| Crystal | Space group | Functional | Result |
|---|---|---|---|
| KH3Cl4 | R-3c, no. 167 | r²SCAN | elastic stiffness constant C11 22.4 GPa; elastic stiffness constant C12 8.7 GPa; elastic stiffness constant C13 7.3 GPa; elastic stiffness constant C33 18.0 GPa; elastic stiffness constant C44 4.8 GPa; elastic stiffness constant C14 -0.6 GPa |
| SnLa6Te5 | C2/m, no. 12 | r2SCAN+rVV10 | 5d orbital population per La atom (occupied states) 2.1; 4f orbital population per La atom (occupied states) 0.2; occupied La 4f band center relative to the Fermi level -1.97 eV; 5s orbital population per Sn atom (occupied states) 1.3; occupied Sn 5s band center relative to the Fermi level -7.12 eV; 5p orbital population per Sn atom (occupied states) 3.0 |
| Li3Al3SiO8 | R-3m | r2SCAN shifted to the HSE06 gap | direct absorption onset at α = 1 μm⁻¹ 8.47 eV; calculated absorption onset relative to the band gap 0.22 eV; direct absorption onset at α = 10 μm⁻¹ 8.81 eV; α at 589 nm (direct transitions only) 0.00 per μm; ideal solar cell efficiency for a 0.5 μm thick absorber with direct absorption only 0.0 % |
| PuLi7O6 | R3, no. 146 | r²SCAN | local magnetic moment on Pu 2.73 μ_B |
| Ni4Y2AsP3 | P-4m2, no. 115 | r²SCAN | shortest Ni–P bond length 2.25 Å; shortest Ni–As bond length 2.30 Å; shortest Y–Ni bond length 3.00 Å |
| Fr2SiF6 | Fm-3m, no. 225 | r2SCAN shifted to the HSE06 gap | direct absorption onset at α = 10 μm⁻¹ 9.71 eV; α at 589 nm (direct transitions only) 0.00 per μm; ideal solar cell efficiency for a 0.5 μm thick absorber with direct absorption only 0.0 % |
| CoLi2NaH6 | P-3m1, no. 164 | r2SCAN shifted to the HSE06 gap | direct absorption onset at α = 1 μm⁻¹ 4.71 eV; calculated absorption onset relative to the band gap 0.54 eV; direct absorption onset at α = 10 μm⁻¹ 6.44 eV; α at 589 nm (direct transitions only) 0.00 per μm; ideal solar cell efficiency for a 0.5 μm thick absorber with direct absorption only 0.0 % |
| In4PdRhSr2 | Amm2, no. 38 | r²SCAN | 4d orbital population per Rh atom (occupied states) 8.6; occupied Rh 4d band center relative to the Fermi level -1.95 eV; 4d orbital population per Pd atom (occupied states) 9.4; occupied Pd 4d band center relative to the Fermi level -3.16 eV; 5s orbital population per In atom (occupied states) 1.2; occupied In 5s band center relative to the Fermi level -5.64 eV |
| Al4Au4Sr3 | Immm, no. 71 | r²SCAN | volume-specific absorption cross-section σ_abs/V of a small sphere in H₂O (400–700 nm) 21 μm²/μm³; volume-specific absorption cross-section σ_abs/V of a small sphere in H₂O (700–1350 nm) 6.6 μm²/μm³ |
| In2Mg3Li3 | R3m, no. 160 | r²SCAN | mean Bader effective charge Q_B of Li 0.85 e; mean Bader effective charge Q_B of Mg 1.30 e; mean Bader effective charge Q_B of In -3.23 e |
| Y5Sn4 | Pnma | r²SCAN | N(E_F) 0.47 per eV per atom |
| Zr3Ti2Ga3 | P63/mcm | r²SCAN | log-log slope of magnetic moment versus volume 1.77; modulus of hydrostatic compression 117 GPa |